Simulation summary

formula & symmetry & functional & result \\
\hline
CaCuPu₂O₈ & Cmmm, no. 65 & r²SCAN+U & mean Bader charge (Ca) 1.62 e; mean Bader charge (Cu) 1.31 e; mean Bader charge (Pu) 2.70 e; mean Bader charge (O) -1.04 e \\
ScHf3Zn8 & P3m1 & DFT (r2SCAN) & mean Bader charge (Sc) 1.41 e; mean Bader charge (Hf) 1.05 e; mean Bader charge (Zn) -0.57 e \\